Simulation summary

amorphous InGaZnO4 (cooled at 3 K/ps), In atom (bonded to 6 O; 3.93 Å from the defect) at an O vacancy holding one H (charge +1; as H on metal; the missing O was bonded to 1 Ga and 2 Zn; nearest metals Ga at 1.5 Å, Zn at 2.0 Å, Zn at 2.6 Å, Ga at 2.9 Å and Ga at 2.9 Å) by r2SCAN (remark: such values missed their lab check, which had only other elements; a learned potential made the glass; includes a lasting rearrangement of the glass) => ¹¹⁵In quadrupolar coupling constant C_Q 193 MHz, electric-field-gradient (EFG) asymmetry η 0.81
clean Si(001)-(2×1) surface, reaction SiH2Cl2(g) → SiHCl2* + H* (dissociative adsorption) at neighbouring atoms of two dimers in one row (bare Ge and bare Ge), 2.36 nm² slab cell by transition-state theory on RPBE//r2SCAN+rVV10 (remark: r2SCAN+rVV10 missed its lab check on barriers; a state with two lone dangling bonds may have a lower, spin-polarized form) => log10 of the reaction rate per free site in s⁻¹ from the gas at 1 Torr and 400 °C -4.3, log10 of the reaction rate per free site in s⁻¹ from the gas at 1 Torr and 600 °C -3.0, log10 of the reaction rate per free site in s⁻¹ from the gas at 1 Torr and 800 °C -2.1, log10 of the reaction rate per free site in s⁻¹ from the gas at 1 Torr and 1000 °C -1.5
a free-standing (110) film of 4 cation layers cut from non-polar orthorhombic (Pbcn) ZrO2, indexed on a 5.0 × 5.6 × 5.2 Å cell, with 3 H2O taken up on each face per 39 Å² cell by r2SCAN+rVV10 (remark: not checked against measurements; the Pbcn crystal isn't quite a minimum; it may have no barrier to the lower form; some molecules are loosely bound and turn easily; sensitive to the arrangement of H; only metastable; the k-mesh can miss a band edge) => IP (average of both sides) 7.14 eV, average electron affinity (EA) of the top and bottom surfaces 2.39 eV, computed band gap (counting any surface states) 4.76 eV
Rh [Fm-3m], self-supporting film (orientation (100), thickness 2.28 nm), 12-atomic-layer-thick film by RPBE on rescaled r2SCAN geometries => DOS at EF 1.57 states/(eV atom)
wurtzite GaN co-doped with Zn (16.7% of cation sites) and Ti (16.7% of cation sites), zero pressure, one Ga₃₂Zn₈Ti₈N₄₈ SQS by r2SCAN+rVV10 (remark: not checked against measurements) => static dielectric constant in the c-plane, strain-clamped 11.36, static dielectric constant parallel to c at constant strain, ε∥^S 13.14
monoclinic HfO₂, complex formed by C replacing O and H in an interstitial position, O site, CN = 4 (Hf), d_avg = 2.20 Å, M = 1 μB (q = -2), 0 μB (q = -3) by DD-r2SCAN (remark: one charge is never the lowest (negative U); the pair isn't bound at some charges; such values missed their lab check) => vertical optical emission energy, conduction band to defect, charge -2 before capture 1.86 eV, vertical excitation energy from the defect level to the CBM, initial charge state -3 3.87 eV
clean Cu(111), reaction Hf(NMe2)4 → C8H23HfN4* + H* (by C-H scission; Hf(NMe2)4 = tetrakis(dimethylamido)hafnium) at a full inhibitor layer of 1,2,4-triazole (bound by triazole → C2H2N3* + ½ H2; 5.4 per nm²), 1.48 nm² supercell, gas pressure 10 Pa by transition-state theory on rev-vdW-DF2//r2SCAN+rVV10 (remark: not checked against measurements; assumes that the H is carried off; the inhibitors move aside, over an unknown barrier; with estimated vibrations) => log₁₀ of the net reaction rate per surface site (s⁻¹) at 150 °C, side reactions ignored -3.1, log₁₀ of the net reaction rate per surface site (s⁻¹) at 250 °C, side reactions ignored -2.2, log₁₀ of the net reaction rate per surface site (s⁻¹) at 350 °C, side reactions ignored -2.6
aqueous [VF₄(H₂O)₂] complex, doublet state, octahedral geometry by ωB97M-V/SMD//B3LYP-D4 with no outer waters => IAO-derived charge on the vanadium atom 1.71 e, mean IAO ligand charge ⟨q(F)⟩ -0.51 e, ⟨q_IAO⟩ of the H₂O ligands 0.16 e, most positive H atomic charge (IAO) 0.441 e, spin population on V 0.96
gaseous Ti(OEt)2⁻, anion of: diethoxotitanium by ωB97M-V//ωB97X-D3(BJ) => ground state multiplicity M 2
β-Si3N4(0001) with 6.0 F and 6.0 NH per nm², ligand transfer F* + HCl → Cl* + HF, which hands Cl to a top Si atom (originally bonded to 3 N and 1 F), 1.50 nm² cell by r2SCAN+rVV10 (remark: this method missed its lab check on barriers) => intrinsic barrier from the adsorbed state 2.13 eV, energy of the TS referenced to the separated reactants 1.86 eV, Ea,rev (from the adsorbed products) 1.49 eV, overall barrier including desorption (largest rise from any state to a later one) 2.13 eV
H absorbed interstitially just under the Si-terminated (112) surface of MoSi₂ (tetragonal), least strongly bound atom of the H adlayer (9.7 nm⁻², 8 per cell), lowest-energy site at a depth of up to 2.15 Å, other adatoms remaining on the surface by RPBE on rescaled rev-vdW-DF2 geometries (remark: the same calculation in rev-vdW-DF2 missed its lab check on pure metals) => ΔE relative to on-surface H 1.08 eV
wurtzite AlN co-doped with Sr (4.17% of cation sites) and Sn (4.17% of cation sites), zero pressure, one Al₄₄Sr₂Sn₂N₄₈ SQS by r2SCAN+rVV10 (remark: not checked against measurements) => unit-cell edge length a 3.154 angstrom, c 5.046 angstrom
SiO₂(101) (α-cristobalite, 4.9 single silanols/nm²), band of the Si-O stretch of OH bonded to Si (mixed with the motion of the slab's own bonds; 2 modes per cell) at the reacting site before the step Hf-O-H* + SiCl4 → Hf-O-SiCl3* + HCl (earlier: HfCl4 binds at O-H and loses Cl as HCl, then H2O replaces the grafted group's Cl with OH, releasing HCl (three times)), lateral cell size 1.6 nm² by r2SCAN+rVV10 (remark: not checked against measurements) => IIR per cell (E ⊥ surface) 110 km/mol
amorphous mixed oxide of indium, gallium and zinc in the atomic proportions 1:1:2, Zn atom (bonded to 5 O; 2.53 Å from the defect) at interstitial H (charge -1; as a hydroxyl; nearest metals Zn at 2.5 Å, In at 2.6 Å, Zn at 2.6 Å, Zn at 2.9 Å and Zn at 3.0 Å) by LAK on r2SCAN geometries (remark: such values missed their lab check; a learned potential made the glass; it may ionize in a larger cell; metals trap two of the electrons, and in HSE06 such forms are almost never as stable as charge +1; includes a lasting rearrangement of the glass; the sign means little, as η is near 1) => ⁶⁷Zn quadrupole coupling constant (C_Q) 11.9 MHz
substitutional P at the Nb site 4.1 Å below the Si-terminated NbSi₂(10-12) surface, P shifts off the site during geometry optimization by BEEF-vdW on rescaled rev-vdW-DF2 geometries (remark: the same calculation in rev-vdW-DF2 missed its lab check on pure metals; metastable, as a structure with a displaced host atom lies lower) => substitutional incorporation energy (P source: gaseous PH₃ minus 3/2 H₂, Nb sink: crystalline Nb) 3.81 eV
8-formula-unit anatase TiO₂ cell containing 2 Sc_Ti and 2 Cl_O, relaxed to zero stress, lowest-energy configuration sampled, SG P1 by r2SCAN+rVV10 (remark: not checked against measurements) => effective co-ordination number of scandium 4.1, maximum displacement d_max of Sc from its ideal site 0.98 angstrom, maximum displacement d_max of Cl from its ideal site 0.90 angstrom, maximum displacement d_max of O from its ideal site 0.98 angstrom
Mo(110)-(2×1)-O (θ = 1/2, 3-fold hollow sites), Cl atom (in BCl2; bonded to B, and to Mo of the surface) of reacted BCl3 (split into BCl2 (on Mo and O) and Cl (on Mo)), adsorbed at an areal density of 0.89/nm² by RPBE ΔSCF on r2SCAN+rVV10 geometries (remark: its lab check passed, but had no case like this; other products may be lower) => binding energy Eb of the chlorine 2p3/2 level with respect to the Fermi energy after calibration to one experimental line 200.20 eV
gaseous PCl2Br, name: bromodichlorophosphine by ωB97X-D3(BJ) => energy of zero-point vibrations 0.128 eV
non-crystalline Ga-Zn oxide of metal composition Ga:Zn = 5:1, O atom (bonded to 2 Ga and 1 Zn; 2.88 Å from the defect) at interstitial H (charge -1; as H on metal; nearest metals Ga at 1.5 Å, Ga at 2.0 Å, Ga at 3.2 Å, Zn at 3.3 Å and Ga at 3.6 Å) by r2SCAN (remark: such values missed their lab check; a learned potential made the glass; usually not the lowest form at this charge; includes a lasting rearrangement of the glass) => ¹⁷O C_Q 4.38 MHz, electric-field-gradient (EFG) asymmetry η 0.45
an isolated pair of neutral Rb and Ba atoms, lowest electronic state found, head-on collision, by centre-of-mass energy by scalar-relativistic ωB97M-V (remark: not checked against measurements) => r_min(E = 1000 eV) 0.702 angstrom, r_min(E = 3000 eV) 0.4948 angstrom
BaAl₂Si₂ [Cmcm], at the r2SCAN equilibrium geometry, lattice constants ordered a < c < b by PBEsol => Fermi velocity averaged over the Fermi surface 5.62 ×10⁵ m/s
an adlayer of NH on W(110), 1.14 nm² cell by rev-vdW-DF2 (remark: the surface itself rearranges; a forced packing, past saturation) => work function for an areal density of 14.9 adsorbates per nm² 3.01 eV, average Bader charge per adsorbate at a coverage of 14.9 nm⁻² -0.93 e, work function for an areal density of 15.8 adsorbates per nm² 3.62 eV, average Bader charge per adsorbate at a coverage of 15.8 nm⁻² -0.90 e
wurtzite ZnO [P6₃mc], complex formed by Li replacing Zn and a vacant Zn site, charge -2, spin 1/2, about C1 symmetry, nucleus: Zn with 4 O at 1.94 to 1.99 Å, 3.48 Å from the atom with the most spin by PBEsol on HSE06 geometries => ⁶⁷Zn electric quadrupole coupling e²qQ/h -6.83 MHz, N↑ − N↓ in the atom's Voronoi cell 0.001 electrons
Al₃Sc [Pm-3m], Cu3Au-type (L1_2), tensile loading in the [111] direction, zero transverse and shear stresses by PBEsol (remark: not checked against measurements) => engineering strain at the peak of the tensile stress–strain curve 27.5 %